First-principles data

[CCSD(T)//ωB97X-D3(BJ)] gas-phase ion-pair formation e⁻ + Si(SiMe3)F2 → SiF2⁻ + SiMe3⁺ + e⁻ (remark: not checked against measurements): thermodynamic threshold (T = 0 K) = 7.36 eV
[PBE0-D3(BJ)//ωB97X-D3(BJ)] gas-phase dissociative ionization e⁻ + BCl(NMe3) → B(NMe3)⁺ + Cl + 2 e⁻ (remark: not checked against measurements): thermodynamic threshold (T = 0 K) = 10.13 eV
[r2SCAN-D4//ωB97X-D3(BJ)] dissociative electron capture by gaseous NiCl(NH2) to give Ni(NH2) + Cl⁻ (remark: not checked against measurements): thermodynamic threshold (T = 0 K) = 0.86 eV
[r2SCAN-D4//ωB97X-D3(BJ)] electron-induced loss of a singly charged chlorine cation from gas-phase SiHFClI leaving neutral SiHFI and 2 free electrons (remark: not checked against measurements): thermodynamic threshold (T = 0 K) = 17.66 eV
[B2GP-PLYP-D3(BJ)//ωB97X-D3(BJ)] gas-phase ion-pair formation e⁻ + Ir(NMe2) → Ir⁻ + NMe2⁺ + e⁻ (remark: not checked against measurements; a ground state's spin is unsure; the ion is taken intact, though it has a lower isomer): thermodynamic threshold (T = 0 K) = 10.25 eV
[r2SCAN-D4//ωB97X-D3(BJ)] the gas-phase dissociative electron attachment e⁻ + IrO2H → IrO2 + H⁻ (remark: not checked against measurements): thermodynamic threshold (T = 0 K) = 3.00 eV
[B2GP-PLYP-D3(BJ)//ωB97X-D3(BJ)] O⁺ + B + 2e⁻ channel in the electron ionization of gas-phase BO (remark: not checked against measurements): thermodynamic threshold (T = 0 K) = 21.96 eV
[CCSD(T)//ωB97X-D3(BJ)] gas-phase dissociative ionization e⁻ + CMe2 → CMe + CH3⁺ + 2 e⁻ (remark: not checked against measurements; a ground state's spin is unsure): thermodynamic threshold (T = 0 K) = 13.29 eV
[PBE0-D3(BJ)//ωB97X-D3(BJ)] I atom elimination from BCl2I upon gas-phase electron capture to leave the BCl2⁻ anion (remark: not checked against measurements): thermodynamic threshold (T = 0 K) = 2.24 eV
[r2SCAN-D4//ωB97X-D3(BJ)] AlH3⁻ + H2O channel of dissociative attachment to AlH3(OH2) in the gas phase (remark: not checked against measurements): thermodynamic threshold (T = 0 K) = 0.24 eV
[B2GP-PLYP-D3(BJ)//ωB97X-D3(BJ)] gas-phase dissociative ionization e⁻ + Nb(NEt2)2 → Nb(NEt2) + NEt2⁺ (rearranged) + 2 e⁻ (remark: not checked against measurements): thermodynamic threshold (T = 0 K) = 8.91 eV
[B2GP-PLYP-D3(BJ)//ωB97X-D3(BJ)] gas-phase dissociative electron attachment e⁻ + nPr → CH3CH2CH + H⁻, parent molecule: propyl radical (remark: not checked against measurements; a ground state's spin is unsure): thermodynamic threshold (T = 0 K) = 4.04 eV
[r2SCAN-D4//ωB97X-D3(BJ)] gas-phase ion-pair formation e⁻ + SiMe3F → SiMe2F⁺ + CH3⁻ + e⁻ (remark: not checked against measurements): thermodynamic threshold (T = 0 K) = 10.71 eV
[B2GP-PLYP-D3(BJ)//ωB97X-D3(BJ)] the gas-phase ion-pair formation e⁻ + NbF2Cl → NbFCl⁺ + F⁻ + e⁻ (remark: not checked against measurements): thermodynamic threshold (T = 0 K) = 10.59 eV
[PBE0-D3(BJ)//ωB97X-D3(BJ)] the gas-phase ion-pair formation e⁻ + SnMe(NMe2) → SnMe⁺ + NMe2⁻ + e⁻ (remark: not checked against measurements): thermodynamic threshold (T = 0 K) = 8.99 eV
[r2SCAN-D4//ωB97X-D3(BJ)] the gas-phase dissociative electron attachment e⁻ + Bi(NMe2)2 → Bi(NMe2)⁻ + NMe2 (remark: not checked against measurements): thermodynamic threshold (T = 0 K) = 0.26 eV
[B2GP-PLYP-D3(BJ)//ωB97X-D3(BJ)] H⁻ + AlHI⁺ ion-pair channel of gas-phase AlH2I under electron impact (remark: not checked against measurements): thermodynamic threshold (T = 0 K) = 9.96 eV
[CCSD(T)//ωB97X-D3(BJ)] gas-phase dissociative electron attachment e⁻ + LaEtCl2 → LaEtCl + Cl⁻ (remark: not checked against measurements): thermodynamic threshold (T = 0 K) = 1.80 eV
[B2GP-PLYP-D3(BJ)//ωB97X-D3(BJ)] gas-phase ion-pair formation e⁻ + SeH(OiPr) → SeH⁻ + OiPr⁺ (rearranged) + e⁻ (remark: not checked against measurements): thermodynamic threshold (T = 0 K) = 5.74 eV
[PBE0-D3(BJ)//ωB97X-D3(BJ)] gas-phase ion-pair formation e⁻ + SnMe2Et → SnMe2⁻ + C2H5⁺ + e⁻ (remark: not checked against measurements): thermodynamic threshold (T = 0 K) = 8.87 eV
[ωB97M-V//ωB97X-D3(BJ)] H⁻ + MoHCl3⁺ ion-pair channel of gas-phase MoH2Cl3 under electron impact (remark: not checked against measurements): thermodynamic threshold (T = 0 K) = 10.13 eV
[PBE0-D3(BJ)//ωB97X-D3(BJ)] gas-phase dissociative ionization e⁻ + BF3(thf) → BF2(thf) + F⁺ + 2 e⁻, thf: tetrahydrofuran (remark: not checked against measurements): thermodynamic threshold (T = 0 K) = 24.65 eV
[PBE0-D3(BJ)//ωB97X-D3(BJ)] the gas-phase ion-pair formation e⁻ + SiF2(OSiMe3) → SiF2⁻ + OSiMe3⁺ (rearranged) + e⁻ (remark: not checked against measurements): thermodynamic threshold (T = 0 K) = 9.31 eV
[PBE0-D3(BJ)//ωB97X-D3(BJ)] the gas-phase dissociative electron attachment e⁻ + FeI(CO)4 → Fe(CO)4⁻ + I (remark: not checked against measurements): thermodynamic threshold (T = 0 K) = 0.03 eV